Simulation summary

Mo(110) (clean surface), ordered monolayer of the phosphonic acid C8H19O3P (R-PO(OH)2 → RPO3H* + ½ H2, R = octyl); r2SCAN+rVV10 on rev-vdW-DF2 geometries (remark: not checked against measurements; a small difference, which magnifies errors); ΔE_rxn per additional molecule for a coverage change from 3.58 to 4.09 nm⁻² (exothermic if negative): -4.4 eV; ΔE_rxn per additional molecule for a coverage change from 4.09 to 4.77 nm⁻² (exothermic if negative): -4.4 eV
amorphous Al2O3 with 7.2 OH per 100 Å² of surface, inhibitor layer of hexanethiol (bound by HexSH + OH* → C6H13S* + H2O), 1.11 nm² cell; optB88-vdW//r2SCAN+rVV10 (remark: r2SCAN+rVV10 missed its lab check on layers' densities and losses; one patch of a glass that a learned potential made; the slab has a lower form); reaction energy per added molecule from 0 to 0.9 per nm²: -0.30 eV; reaction energy per added molecule from 0.9 to 1.8 per nm²: -0.20 eV; reaction energy per added molecule from 1.8 to 2.7 per nm²: -0.22 eV; reaction energy per added molecule from 2.7 to 3.6 per nm²: -0.18 eV; reaction energy per added molecule from 3.6 to 4.5 per nm²: -0.37 eV; reaction energy per added molecule from 4.5 to 5.4 per nm²: 0.67 eV
amorphous HfO2 with 6.7 OH per 100 Å² of surface, inhibitor layer of hexafluoroacetylacetone (enol) (bound by Hhfac + OH* → C5HO2F6* + H2O), 1.19 nm² cell; ωB97M-V//r2SCAN+rVV10 (remark: r2SCAN+rVV10 missed its lab check on layers' densities and losses; one patch of a glass that a learned potential made); reaction energy per added molecule from 0 to 0.8 per nm²: -0.96 eV; reaction energy per added molecule from 0.8 to 1.7 per nm²: -1.05 eV; reaction energy per added molecule from 1.7 to 2.5 per nm²: -0.85 eV; reaction energy per added molecule from 2.5 to 3.3 per nm²: 0.24 eV
bare (110) face of tungsten, inhibitor layer of acetic acid (bound by AcOH → C2H3O2* + ½ H2), 1.48 nm² cell; r2SCAN+rVV10 (remark: this method missed its lab check on layers' densities and losses); reaction energy per added molecule from 4.7 to 6.1 per nm²: -2.52 eV; reaction energy per added molecule from 6.1 to 6.7 per nm²: -2.40 eV; reaction energy per added molecule from 6.7 to 7.4 per nm²: -0.77 eV; reaction energy per added molecule from 7.4 to 8.1 per nm²: 1.22 eV
TiN (100), bare, inhibitor layer of 1-octanethiol (bound by OctSH → C8H17S* + ½ H2), 1.78 nm² cell; rev-vdW-DF2//r2SCAN+rVV10 (remark: r2SCAN+rVV10 missed its lab check on layers' densities and losses); reaction energy per added molecule from 0 to 0.6 per nm²: -1.69 eV; reaction energy per added molecule from 0.6 to 1.1 per nm²: -1.84 eV; reaction energy per added molecule from 1.1 to 1.7 per nm²: -1.77 eV; reaction energy per added molecule from 1.7 to 2.2 per nm²: -1.49 eV; reaction energy per added molecule from 2.2 to 3.4 per nm²: -1.77 eV; reaction energy per added molecule from 3.4 to 3.9 per nm²: -1.02 eV
bare (111) face of copper, inhibitor layer of methoxytrimethylsilane (bound by SiMe3(OMe) → SiC4H11O* + ½ H2), 1.48 nm² cell; optB88-vdW//r2SCAN+rVV10 (remark: r2SCAN+rVV10 missed its lab check on layers' densities and losses; the full layer is bonded otherwise than a lone molecule; the full layer is unfavourable at 200 °C and 100 Pa; this layer may not form); reaction energy per added molecule from 2 to 2.7 per nm²: 0.02 eV; reaction energy per added molecule from 2.7 to 3.4 per nm²: 1.24 eV
Ru(0001) (clean surface), ordered monolayer of the carboxylic acid C12H24O2 (R-COOH → RCOO* + ½ H2, R = undecyl); optB88-vdW on rev-vdW-DF2 geometries (remark: not checked against measurements; a small difference, which magnifies errors); ΔE_rxn per additional molecule for a coverage change from 3.97 to 4.54 nm⁻² (exothermic if negative): -3.6 eV; ΔE_rxn per additional molecule for a coverage change from 4.54 to 5.29 nm⁻² (exothermic if negative): -1.8 eV
unmodified Cu2O (111) surface, ordered monolayer of the thiol C11H22S (R-SH → RS* + H*, R = undec-10-enyl, H* on a surface anion); optB88-vdW on rev-vdW-DF2 geometries (remark: not checked against measurements; a non-stoichiometric surface may be more stable; a small difference, which magnifies errors; at one density or more, the molecules pull a cation off the surface, and may etch it; at one density or more, includes a rearrangement of the surface); ΔE_rxn per additional molecule for a coverage change from 3.23 to 4.84 nm⁻² (exothermic if negative): -2.8 eV
α-quartz SiO2(0001) with 9.7 geminal silanols per nm², ordered monolayer of the aminosilane C12H29NSi (O-H* + R-SiMe2(NMe2) → O-SiMe2R* + HNMe2, R = octyl); BEEF-vdW on rev-vdW-DF2 geometries (remark: not checked against measurements; a small difference, which magnifies errors); ΔE_rxn per additional molecule for a coverage change from 1.95 to 2.44 nm⁻² (exothermic if negative): -0.5 eV; ΔE_rxn per additional molecule for a coverage change from 2.44 to 3.25 nm⁻² (exothermic if negative): 1.1 eV
bare rutile TiO2(110), ordered monolayer of the phosphonic acid C8H19O3P (R-PO(OH)2 → RPO3H* + H*, R = octyl, H* on a surface anion); r2SCAN+rVV10 on rev-vdW-DF2 geometries (remark: not checked against measurements; sensitive to the slab's thickness; a small difference, which magnifies errors; at one density or more, not every molecule is bonded to the surface; at one density or more, protons moved, so the layer isn't quite the equation's product); ΔE_rxn per additional molecule for a coverage change from 3.49 to 5.23 nm⁻² (exothermic if negative): -1.6 eV
pristine (-111) facet of monoclinic-phase ZrO2, ordered monolayer of the carboxylic acid C19H38O2 (R-COOH → RCOO* + H*, R = octadecyl, H* on a surface anion); BEEF-vdW on rev-vdW-DF2 geometries (remark: not checked against measurements; a small difference, which magnifies errors); ΔE_rxn per additional molecule for a coverage change from 2.25 to 4.51 nm⁻² (exothermic if negative): -1.9 eV
bare rutile SnO2(110), ordered monolayer of the thiol C8H18S (R-SH → RS* + H*, R = octyl, H* on a surface anion); optB88-vdW on rev-vdW-DF2 geometries (remark: not checked against measurements; sensitive to the slab's thickness; a small difference, which magnifies errors); ΔE_rxn per additional molecule for a coverage change from 2.33 to 3.11 nm⁻² (exothermic if negative): -2.3 eV
bare (0001) face of cobalt, inhibitor layer of acetylacetone (enol) (bound by Hacac → C5H7O2* + ½ H2), 1.47 nm² cell; optB88-vdW//r2SCAN+rVV10 (remark: r2SCAN+rVV10 missed its lab check on layers' densities and losses); reaction energy per added molecule from 0 to 0.7 per nm²: -1.17 eV; reaction energy per added molecule from 0.7 to 1.4 per nm²: -1.16 eV; reaction energy per added molecule from 1.4 to 2 per nm²: -1.35 eV; reaction energy per added molecule from 2 to 2.7 per nm²: -0.51 eV; reaction energy per added molecule from 2.7 to 3.4 per nm²: 0.73 eV
Si(100)-(2×1), with one H on each dimer atom, inhibitor layer of butylphosphonic acid (bound by BuPO3H2 + H* → PC4H10O3* + H2), 1.18 nm² cell; HSE06-D3(BJ)//r2SCAN+rVV10 (remark: r2SCAN+rVV10 missed its lab check on layers' densities and losses; this layer may not form); reaction energy per added molecule from 0 to 0.8 per nm²: -1.19 eV; reaction energy per added molecule from 0.8 to 1.7 per nm²: -1.67 eV; reaction energy per added molecule from 1.7 to 2.5 per nm²: -1.71 eV; reaction energy per added molecule from 2.5 to 3.4 per nm²: -1.54 eV; reaction energy per added molecule from 3.4 to 4.2 per nm²: -1.82 eV; reaction energy per added molecule from 4.2 to 5.1 per nm²: -1.04 eV
amorphous Si2N2O with 1.7 NH2, 3.4 OH and 3.4 NH per nm², inhibitor layer of butanethiol (bound by BuSH + NH2* → C4H9S* + NH3), 1.18 nm² cell; ωB97M-V//r2SCAN+rVV10 (remark: r2SCAN+rVV10 missed its lab check on layers' densities and losses; another form might fill its gaps; one patch of a glass that a learned potential made; the slab has a lower form; this layer may not form); reaction energy per added molecule from 0.8 to 1.7 per nm²: -0.18 eV
amorphous WO3 with 4.1 OH per nm² (a model of tungsten's native oxide), inhibitor layer of pyridine (bound by pyridine + H* → C5H6N*), 1.46 nm² cell; ωB97M-V//r2SCAN+rVV10 (remark: r2SCAN+rVV10 missed its lab check on layers' densities and losses; one more molecule would fit; one patch of a glass that a learned potential made; this layer may not form); reaction energy per added molecule from 0.7 to 1.4 per nm²: -0.97 eV; reaction energy per added molecule from 1.4 to 2 per nm²: -0.97 eV